r²SCAN on HSE06 geometries gives the Mo interstitial (Moᵢ) in 4H-SiC in P6₃mc (4H, q = +3, S = 3/2, approx. C_3v) (remark: the ground state is unsure) a net spin on all the C atoms of 1.18 electrons, a net spin on all the Mo atoms of 1.46 electrons and a net spin on all the Si atoms of 0.36 electrons.